Computed values

SrSb2O6(10-12) (P-31m) on Rh2O3(100) (Pbcn) by r2SCAN+rVV10 -> work of separation W_sep 1.63 J m-2, shortest film–substrate distance 2.02 Å, interface dipole barrier 0.45 eV
Ag3Sn(001) (Pmmn) on RuO2(110) (P42/mnm) by r2SCAN+rVV10 -> work of separation W_sep 1.53 J m-2, shortest film–substrate distance 2.15 Å, contact potential difference V_CPD -1.09 eV
R-3m Sb(0001) on Pm-3m CoGa(110) by r2SCAN+rVV10 -> work of separation W_sep 1.32 J m-2, shortest film–substrate distance 2.44 Å, contact potential difference V_CPD -0.78 eV
SnSe2(0001) (P-3m1) on Ca4P2O(001) (I4/mmm) by r2SCAN+rVV10 -> work of separation W_sep 0.64 J m-2, shortest film–substrate distance 2.99 Å, interface dipole barrier 1.65 eV
MoB2(10−14)–Be(0001) interface by r2SCAN+rVV10 -> work of separation W_sep 3.31 J m-2, work of adhesion (capped at twice the metal surface energy) 3.31 J m-2, θ_c 49 °, interfacial distance 1.54 Å
Cr2AlC(0001) (P63/mmc) on Ba4Ta2O9(0001) (P63/m) by r2SCAN+rVV10 (remark: this method failed a lab check: work of separation) -> work of separation W_sep 0.27 J m-2
Y2C3(110) (I-43d) on PbBi2S4(001) (Pnma) by r2SCAN+rVV10 (remark: this method failed a lab check: work of separation) -> work of separation W_sep 2.05 J m-2
BN(0001) (P63/mmc) on CuAlO2(01-12) (R-3m) by r2SCAN+rVV10 -> work of separation W_sep 0.40 J m-2, shortest film–substrate distance 2.92 Å, interface dipole barrier -0.27 eV
Fd-3m LaPt2(100) on C2/m As2Te3(001) by r2SCAN+rVV10 (remark: this method failed a lab check: work of separation) -> work of separation W_sep 2.34 J m-2
HfB2(0001) (P6/mmm) on Ta2GaC(0001) (P63/mmc) by r2SCAN+rVV10 -> work of separation W_sep 7.91 J m-2, shortest film–substrate distance 2.44 Å, contact potential difference V_CPD 1.19 eV
Mo(111) (Im-3m) on TaNi2(110) (I4/mmm) by r2SCAN+rVV10 -> work of separation W_sep 5.04 J m-2, shortest film–substrate distance 2.29 Å, contact potential difference V_CPD -0.92 eV
SrO2(001) (I4/mmm) on PbTiO3(100) (P4mm) by r2SCAN+rVV10 -> work of separation W_sep 0.73 J m-2, shortest film–substrate distance 2.01 Å, interface dipole barrier -0.60 eV
BiVO4(010) (C2/c) on MgSc2S4(100) (Fd-3m) by r2SCAN+rVV10 -> work of separation W_sep 1.18 J m-2, shortest film–substrate distance 1.96 Å, interface dipole barrier -1.32 eV
Zr2Se(100) (Pnnm) on La(110) (Fm-3m) by r2SCAN+rVV10 -> work of separation W_sep 1.96 J m-2, shortest film–substrate distance 2.81 Å, contact potential difference V_CPD 1.00 eV
Sb2Te(0001) (P-3m1) on WS2(0001) (P63/mmc) by r2SCAN+rVV10 (remark: this method failed a lab check: work of separation) -> work of separation W_sep 0.28 J m-2
FeCo(110) (Pm-3m) on Cs2O(0001) (R-3m) by r2SCAN+rVV10 (remark: this method failed a lab check: work of separation) -> work of separation W_sep 0.62 J m-2